PBEsol predicts that orthorhombic ytterbium scandium silicide (YbScSi2) (space group Amm2) ((100) biaxial strain ε_∥ = +0.75%, ordered-cell indexing) has a near-Fermi-level density of states (DOS, window half-width ≈ 0.4 eV) of 1.486 states/eV per atom.
LDA gives monoclinic ordered PdGe0.5Si0.5 (space group Cm) a near-Fermi-level density of states (DOS, window half-width ≈ 0.4 eV) of 0.265 states/eV per atom.
vdW-DF-C09 predicts that trigonal WVS2Se2 (space group P3m1) has a near-Fermi-level density of states (DOS, window half-width ≈ 0.4 eV) of 0.332 states/eV per atom, a spin polarisation of the electronic states near the Fermi level of -14.87 % and a max. atomic spin moment m_s of 0.668 Bohr magnetons.
r2SCAN gives cubic Li-Cd-Pb compound Li2CdPb (space group Fm-3m) (remark: doubtful) a near-Fermi-level density of states (DOS, window half-width ≈ 0.4 eV) of 0.271 states/eV per atom.
PBEsol gives Si replacing As (Si_As) (8-fold site) in rhombohedral rubidium cadmium arsenide (RbCd4As3) (space group R-3m) (on 1 of 12 sublattice sites) (remark: doubtful) a near-Fermi-level density of states (DOS, window half-width ≈ 0.4 eV) of 0.154 states/eV per atom.
WC predicts that a neutral Fe vacancy (V_Fe) in cubic MgGeFe4O8 (space group F-43m) (periodic cell with 28 atoms) has a near-Fermi-level density of states (DOS, window half-width ≈ 0.4 eV) of 0.452 states/eV per atom, a spin polarisation of the electronic states near the Fermi level of -68.50 %, a total magnetic moment per cell of 28.13 Bohr magnetons and a max. atomic spin moment m_s of 3.898 Bohr magnetons.
LDA gives trigonal Sn2Re2AsS7 (space group P3m1) (closely spaced dopants) a near-Fermi-level density of states (DOS, window half-width ≈ 0.4 eV) of 0.326 states/eV per atom.
SCAN gives a neutral Al vacancy (V_Al) in Ti2AlC MAX phase (space group P6_3/mmc) (periodic cell with 32 atoms) a near-Fermi-level density of states (DOS, window half-width ≈ 0.4 eV) of 0.471 states/eV per atom.
PBE predicts that Ta replacing Hf (Ta_Hf) in tetragonal ordered Hf0.5Zr0.5N (space group P4/mmm) (on 1 of 8 sublattice sites) has a near-Fermi-level density of states (DOS, window half-width ≈ 0.4 eV) of 0.307 states/eV per atom.
PBE gives Zn replacing In (Zn_In) in rhombohedral indium copper oxide (InCu3O2) (space group R-3m) (on 1 of 4 sublattice sites) a near-Fermi-level density of states (DOS, window half-width ≈ 0.4 eV) of 0.152 states/eV per atom.
PBE predicts that orthorhombic tantalum niobium tungsten oxide (Ta2NbWO8) (space group Pmmm) has a near-Fermi-level density of states (DOS, window half-width ≈ 0.4 eV) of 0.430 states/eV per atom.
LDA predicts that a neutral Hf vacancy (V_Hf) (6-fold site) in trigonal hafnium tungsten nitride (HfWN2) (space group P3) (periodic cell with 36 atoms) has a near-Fermi-level density of states (DOS, window half-width ≈ 0.4 eV) of 0.232 states/eV per atom.
PBE predicts that NaFeAs (space group P4/nmm) (remark: doubtful) has a near-Fermi-level density of states (DOS, window half-width ≈ 0.4 eV) of 0.651 states/eV per atom.
PBE+D3(BJ) predicts that a neutral Mo vacancy in TaMoSe4 (space group P-6m2) (24-atom cell) has a near-Fermi-level density of states (DOS, window half-width ≈ 0.4 eV) of 0.703 states/eV per atom.
LDA gives a neutral Sb-on-Li antisite defect (Sb_Li) in tetragonal lithium antimonide (LiSb) (space group P4/mmm) (periodic cell with 32 atoms) (remark: doubtful) a near-Fermi-level density of states (DOS, window half-width ≈ 0.4 eV) of 0.309 states/eV per atom.
PBE+D2 predicts that Ga replacing Sn (Ga_Sn) (next to 3 S and 3 Te) in trigonal Sn2S2SeTe (space group P3m1) (+1% biaxial strain in the (0001) plane (indexed on the ordered cell), 25% Ga doping) has a near-Fermi-level density of states (DOS, window half-width ≈ 0.4 eV) of 0.253 states/eV per atom.
PW91 predicts that monoclinic hafnium tantalum carbide (HfTa2C3) (space group P2/m) has a near-Fermi-level density of states (DOS, window half-width ≈ 0.4 eV) of 0.284 states/eV per atom.
PBE gives Ge replacing Al (Ge_Al) (4-fold site) in trigonal AlGaNAs (space group P3m1) (25% Ge substitution) a near-Fermi-level density of states (DOS, window half-width ≈ 0.4 eV) of 0.210 states/eV per atom.
r2SCAN predicts that tetragonal Fe-Pt-Pd compound Fe6PtPd (space group P4/mmm) has a near-Fermi-level density of states (DOS, window half-width ≈ 0.4 eV) of 0.831 states/eV per atom, a spin polarisation of the electronic states near the Fermi level of -71.33 % and a max. atomic spin moment m_s of 3.027 Bohr magnetons.
r²SCAN+D3(BJ)-ATM predicts that a neutral In-on-Ag antisite (site 1 of 4) in Ag6InSn (space group Pmm2) (32-atom cell) has a near-Fermi-level density of states (DOS, window half-width ≈ 0.4 eV) of 0.307 states/eV per atom.
r2SCAN predicts that Ba substituting for La (6-fold site) in La3Ag4Sn4 (space group C2/m) (1 in 9) has a near-Fermi-level density of states (DOS, window half-width ≈ 0.4 eV) of 0.287 states/eV per atom.
PBEsol gives a neutral Ga vacancy (V_Ga) in tetragonal iron gallium telluride (FeGa2Te4) (space group P-42m) (periodic cell with 28 atoms) (remark: not the ground state) a near-Fermi-level density of states (DOS, window half-width ≈ 0.4 eV) of 0.543 states/eV per atom, a spin polarisation of the electronic states near the Fermi level of -35.68 %, a total magnetic moment per cell of 14.12 Bohr magnetons and a max. atomic spin moment m_s of 2.894 Bohr magnetons.
rev-vdW-DF2 gives monoclinic ordered PtGe0.5Si0.5 (space group Pm) a near-Fermi-level density of states (DOS, window half-width ≈ 0.4 eV) of 0.269 states/eV per atom.
MS2 gives cubic yttrium hexaboride (space group Pm-3m) a near-Fermi-level density of states (DOS, window half-width ≈ 0.4 eV) of 0.119 states/eV per atom.
PW91 gives Ag replacing Ir (Ag_Ir) in tetragonal Ir-Pd compound Ir2Pd (space group I4/mmm) (on 1 of 18 sublattice sites) a near-Fermi-level density of states (DOS, window half-width ≈ 0.4 eV) of 1.270 states/eV per atom.
PBEsol predicts that Nb2AlC MAX phase (space group P6_3/mmc) has a near-Fermi-level density of states (DOS, window half-width ≈ 0.4 eV) of 0.384 states/eV per atom.
PBEsol predicts that a neutral Ti-on-Zr antisite in ZrTiN2 (space group R-3m) (32-atom cell) has a near-Fermi-level density of states (DOS, window half-width ≈ 0.4 eV) of 0.394 states/eV per atom.
rev-vdW-DF2 predicts that hexagonal ordered W0.5Mo0.5Ru3 (space group P-6m2) has a near-Fermi-level density of states (DOS, window half-width ≈ 0.4 eV) of 0.957 states/eV per atom.
PBEsol gives a neutral C vacancy (V_C) (next to 4 Hf and 2 Ta) in tetragonal hafnium tantalum carbide (Hf4TaC5) (space group I4/m) (periodic cell with 30 atoms) a near-Fermi-level density of states (DOS, window half-width ≈ 0.4 eV) of 0.189 states/eV per atom.
LDA predicts that hexagonal tantalum lead sulfide (TaPbS2) (space group P6_3/mmc) has a near-Fermi-level density of states (DOS, window half-width ≈ 0.4 eV) of 0.288 states/eV per atom.
PBE gives tetragonal titanium copper zinc silicide (Ti2CuZnSi4) (space group P-4m2) a near-Fermi-level density of states (DOS, window half-width ≈ 0.4 eV) of 0.242 states/eV per atom.
PBEsol gives a neutral B vacancy in CoNiB (space group Fmmm) (under -2.4% of biaxial strain in the (100) plane ({001} on the underlying tetragonal axes), 24-atom cell) a near-Fermi-level density of states (DOS, window half-width ≈ 0.4 eV) of 0.962 states/eV per atom, a spin polarisation of the electronic states near the Fermi level of -30.06 % and a max. atomic spin moment m_s of 0.995 Bohr magnetons.